First-principles data

compound & case & method & remark & width of a shear domain wall (Frenkel-Kontorova model) [nm] \\
\hline
2L MoSe2 (R-type, AbA BcB → AbA CaC sliding) & under 4 GPa of vertical compressive stress, atomic planes lettered upward, capitals mark anions & r2SCAN+rVV10 & this method missed its lab check & 2.53 \\